First-principles data

compound; case; theory; remark; activation energy of permeability (peak of the lowest-barrier path across the glass, gas-phase reference) [eV]; ETS − E_min for diffusion (TS: highest point of the easiest path through the glass, min: lowest-energy site) [eV]; ΔZPE (permeation barrier) [eV]
amorphous SiO2; one H2O molecule, at one cell's bottleneck, centred 2.11 Å from the nearest atom of the undisturbed glass, closest contact H to O 1.79 Å; r2SCAN+rVV10; "this method missed its lab check on average over such films; a learned potential made the glass"; 0.13; 0.63; 0.10